Computed values

| crystal | space group | case | theory | result |
|---|---|---|---|---|
| In3Ga5Se5S3 | #156 | at 3 GPa | HSE06+D3(BJ) | cell volume per atom 22.6 Å3/atom |
| In2SnPb | #119 | -1% uniaxial strain along [010] | r²SCAN+rVV10 | calculated bandgap energy 0.00 eV |
| CsCa2InCl6 | #146 | - | MACE-MPA-0 (machine-learned potential) | bulk modulus B 22 GPa |
| TiV4W | F-43m | -1% biaxial strain in the (001) plane | DFT-PBEsol | mean density of states in a window of roughly ±0.2 eV centred on EF 1.465 states/eV per atom; elastic strain energy 2.117 meV per atom; mean in-plane normal stress in the tension-positive convention -2.616 GPa |